Q: What does r2SCAN+rVV10 give for one N2 molecule on free-standing graphene with a ten-atom hole (two fused rings) whose 8 rim atoms each carry one H (in its physisorption well)?
A: The N-N bond length in the molecule is 1.099 Å, the maximum displacement of the membrane atoms is 0.11 Å and the total magnetic moment is 0.00 μB.